First-principles data

crystal & space group & system & method & remark & result \\
\hline
Mn2GaGe & I4mm & (110) surface, 3.8 Å film & r2SCAN & - & density of states within about 0.2 eV of the Fermi energy 0.395 states/eV per atom; spin polarisation near the Fermi level 18.77 %; highest spin moment of any atom 4.124 Bohr magnetons \\
O₄TaV & P2₁/c & (010) slab, 9.4 Å thick & PBEsol & - & density of states within about 0.2 eV of the Fermi energy 0.455 states/eV per atom; spin polarisation near the Fermi level 99.96 %; highest spin moment of any atom 1.644 Bohr magnetons \\
Al₈Ru & I4/mmm & (001) slab, 7.8 Å thick & PBEsol & doubtful & density of states within about 0.2 eV of the Fermi energy 0.365 states/eV per atom \\
AuPd₂Zn & - & (110) slab, thickness ≈ 9 Å & PBEsol & - & density of states within about 0.2 eV of the Fermi energy 0.265 states/eV per atom \\
N₂OZr₈ & C2/m & (010) slab, 11.5 Å thick & HSE12s & - & density of states within about 0.2 eV of the Fermi energy 0.562 states/eV per atom \\
C₂NY₆ & C2/m & (010) slab, 3.5 Å thick & r2SCAN+SOC & - & density of states within about 0.2 eV of the Fermi energy 0.831 states/eV per atom \\
Mo₅NbTi & Fmm2 & (100) slab, 7.9 Å thick & PBEsol & - & density of states within about 0.2 eV of the Fermi energy 1.125 states/eV per atom \\
BaIrNiSi₂ & I4̄m2 & (100) slab, 8.0 Å thick & LDA & - & density of states within about 0.2 eV of the Fermi energy 0.525 states/eV per atom \\
CHf₂Zn & R3̄m & (112̄0) slab, 8.1 Å thick & LDA & - & density of states within about 0.2 eV of the Fermi energy 0.683 states/eV per atom \\
Pt₄Ti & - & (001) slab, thickness: approx. 14 Å, indexing: ordered cell, substitution: Ir for outermost Pt & PBEsol & - & density of states within about 0.2 eV of the Fermi energy 0.849 states/eV per atom \\
Cu₄ScZr₃ & P4/mmm & (110) slab, 11.3 Å thick & optB88-vdW & - & density of states within about 0.2 eV of the Fermi energy 1.162 states/eV per atom \\
Ba2PtAl2 & R-3m & (11-20) surface, 4.3 Å film & HSE06 & - & density of states within about 0.2 eV of the Fermi energy 0.785 states/eV per atom \\